Simulation summary

Within r2SCAN+D3(BJ), BeCN2 (space group I-4m2, #119) (+2% strain along the [001] axis, no transverse cell relaxation) is found to have a calculated Eg^dir of 4.388 eV.
InGa3P3Sb (space group P3m1) (at 1 GPa) was studied in PBE0, where its calculated Eg^dir equals 0.975 eV.
Within HSE, Cd2Hg2ZnS5 (space group I-4m2) is found to have a calculated Eg^dir of 1.508 eV.
BaCaAsBr (space group R-3m, #166) (with the lattice vectors of BaCaSbBr) was studied in HSE, where its calculated Eg^dir equals 2.627 eV.
Within GW (G₀W₀@r2SCAN), Bi2Si2O7 (space group C2/m) (at 12 GPa) is found to have a calculated Eg^dir of 4.455 eV.
Within PBEsol+D3(BJ), CsLiSO4 (space group F-43m) is found to have a calculated Eg^dir of 5.557 eV.
Al4P3As (space group I-42m, #121) (-1.2% uniaxial deformation along [001]) was studied in SCAN, where its calculated Eg^dir equals 1.751 eV.
beryllium selenide (BeSe) (space group P-3m1, #164) (with the lattice vectors of BeS) was studied in HSE06+D3(BJ), where its calculated Eg^dir equals 5.131 eV. Experimentally, unstrained BeSe (zincblende, F-43m) has a smallest direct gap of 5.5 eV (direct gap at zone centre).